{"compound": "BaAl2Si2", "space_group": "I4/mmm", "method": "r2SCAN", "real part of the relative permittivity at 633 nm": 2.8, "imaginary permittivity ε″ at 633 nm": 20}
{"compound": "LaCu2In2", "space_group": "C2/m", "method": "r2SCAN", "real part of the relative permittivity at 633 nm": -2.5, "imaginary permittivity ε″ at 633 nm": 21}
{"compound": "La2RuPt3Ge4", "space_group": "P-4m2", "method": "r2SCAN", "real part of the relative permittivity at 633 nm": 1.3, "imaginary permittivity ε″ at 633 nm": 18}
{"compound": "NbV2In", "space_group": "P4/mmm", "method": "r2SCAN", "real part of the relative permittivity at 633 nm": 13, "imaginary permittivity ε″ at 633 nm": 25}